{"formula": "ferroelectric orthorhombic (Pca2_1) Hf0.5Zr0.5O2(111) sandwiched between short-circuited Pt(111) electrodes", "case": "6 cation planes thick, ordered alloy, fcc Pt strained to fit the film, abrupt single-domain model, polarization counted from cubic fluorite, with Si in place of all the outermost cations at its top interface, polarized away from the top interface", "xc": "r2SCAN+rVV10", "remark": "not checked against measurements; the film became distorted at an interface", "mean out-of-plane polar cation-anion offset in the bulk [Å]": 0.17}
{"formula": "β-gallium oxide", "sg": "No. 12", "case": "In_Ga-Va_Ga associate, charge -1, spin 1, on the Ga site with 4 O at a mean 1.84 Å and the Ga site with 6 O at a mean 2.00 Å, about Cs symmetry, nucleus: O with 4 Ga at 1.87 to 2.10 Å, 9.73 Å from the atom with the most spin, mean of 2 alike", "xc": "HSE06", "net p spin on the atom (in its PAW sphere) [electrons]": 0.023}
{"formula": "B on Si's site near the interface of SiO2 on the polar faces of 4H-SiC", "case": "1.5 Å into the amorphous SiO2 from interface 2, the C face, (000-1), of 4H-SiC against SiO2, at a site bonded to 1 C + 3 O", "xc": "HSE06", "remark": "one site in one model; this method missed its lab check", "effective correlation energy U (charge 0) [eV]": 0.86}
{"formula": "antipolar orthorhombic Pbca HfO2 with a chromium cation fraction of 12.5% and a compensating oxygen-vacancy concentration of 3.12% of O sites", "case": "fully relaxed Hf28Cr4O62 supercell, one special quasi-random structure", "xc": "LDA", "remark": "not checked against measurements", "shortest edge of the pseudocubic cell [Å]": 4.942, "middle edge of the pseudocubic cell [Å]": 4.966, "longest edge of the pseudocubic cell [Å]": 5.124}
{"formula": "tantalum nitride (TaN)", "sg": "No. 187", "case": "Os_i migration", "xc": "RPBE on r2SCAN geometries", "remark": "not checked against measurements", "migration barrier (within the (001) plane) [eV]": 1.66, "upper bound on the migration barrier (in all three dimensions) [eV]": 3.33, "solution energy at the highest saddle (against bulk Os) [eV]": 13.93}
{"formula": "single Sn adatom on the Os(0001) surface", "xc": "transition-state theory on PBEsol with r2SCAN+rVV10's prefactor", "remark": "the same calculation in r2SCAN+rVV10 missed its lab check on barriers; only a scale, as the barrier is under 3 kT", "rate per path of hopping in the easiest direction (250 °C) [s⁻¹]": 1e+11, "rate per path of hopping in the easiest direction (400 °C) [s⁻¹]": 1.9e+11}
{"formula": "α-cristobalite SiO2(101) with 4.9 single silanols per nm²", "case": "reaction O-H* + Ni(EtCp)2 → O-Ni(EtCp)* + EtCpH (first ligand exchange), 1.63 nm² cell", "xc": "transition-state theory on ωB97M-V//r2SCAN+rVV10", "remark": "r2SCAN+rVV10 missed its lab check on barriers; a higher saddle may lie on the way", "log10 of the rate constant of crossing the barrier in s⁻¹ (from the adsorbed state, 100 °C)": -0.7, "log10 of the rate constant of crossing the barrier in s⁻¹ (from the adsorbed state, 200 °C)": 2.0, "log10 of the rate constant of crossing the barrier in s⁻¹ (from the adsorbed state, 300 °C)": 3.8, "log10 of the rate constant of crossing the barrier in s⁻¹ (from the adsorbed state, 400 °C)": 5.0}
{"formula": "surface-hydroxylated bixbyite-structured In2O3(111) bearing 3.4 bridge-bonded OH per nm²", "case": "O atom (in C2H3O2; bonded to C, and to In of the surface; accepting an H bond from O) of reacted acetic acid (split into C2H3O2 (on In) and H (on O)), 0.56 nm⁻² coverage", "xc": "PBEsol ΔSCF on r2SCAN+rVV10 geometries", "remark": "other products may be lower", "core-level O 1s binding energy (from the vacuum level of the adsorbate-free surface, calibrated to one measured line) [eV]": 536.41, "core-level O 1s binding-energy shift (relative to the substrate's own line) [eV]": 2.35}
{"formula": "Si at the Σ11 STGB (boundary plane (332), tilt axis [1-10]) in fcc Al", "case": "substitutional at Al site, 2.67 solute atoms/nm²", "xc": "LAK + Landauer transport", "remark": "the same calculation in r2SCAN missed its lab check on pure metals' clean boundaries; may not be converged", "specific resistance added to the clean boundary's [fΩ m²]": -0.016, "specific resistance [fΩ m²]": 0.365, "mean electron reflection probability [%]": 33.2, "Landauer conductance per area [×10¹⁵ S/m²]": 0.9096}
{"formula": "zircon-type hafnium silicate", "case": "N_O, net spin moment: 0 μB for charge +1, 1 μB for charge 0", "xc": "DD-r2SCAN", "remark": "one charge is never the lowest (negative U); the same atoms are lower as another defect; the spin is unsure; a lower electronic state was found; one vibration describes it poorly; such barriers missed their lab check, and real ones can be far lower", "classical capture barrier from the configuration-coordinate curves (hole capture at charge 0) [eV]": 0.10}
{"formula": "clean Au(111) single-crystal surface", "case": "ordered monolayer of the amine C8H19N (R-NH2 → RNH2*, R = octyl), packing density 3.92 molecules/nm², 2 per supercell", "xc": "rev-vdW-DF2", "remark": "without the herringbone reconstruction; not every molecule is bonded to the surface", "number of gauche bonds in the tails [per cell]": 0, "mean number of bonds to the surface [per molecule]": 0.5, "bond length from the molecule's N to the surface's Au [Å]": 2.37}
{"formula": "cubic yttrium oxide", "case": "Zn_Y, charge -2, spin 1/2, on the Y site with 6 O at a mean 2.28 Å, about C1 symmetry, nucleus: Y with 6 O at 2.25 to 2.36 Å, 3.15 Å from the atom with the most spin", "xc": "PBEsol on HSE06 geometries", "remark": "this charge is never the stable one", "net spin on the atom (in its Voronoi cell) [electrons]": 0.069}